Simulation summary

* amorphous Ta2O5 with a surface OH density of 4.7 nm⁻², Zr atom (in C9H17N2Zr; bonded to 2 N and 5 C, and to O of the surface) of the adsorbed product of the step O-H* + ZrCp(NMe2)3 → O-Zr(C5H5)(NMe2)2* + HNMe2, adsorbate coverage of 0.79 per nm²: PBEsol ΔSCF on r²SCAN+rVV10 geometries (remark: not checked against measurements; one small patch, and a learned potential made the glass; the surface is metastable, as it has a lower form; the product may have lower forms; less sure for a transition metal in a compound) ΔEB Zr 3d5/2 relative to ZrCp(NMe2)3 in the gas phase, Zr with 3 N and 5 C neighbours 0.14 eV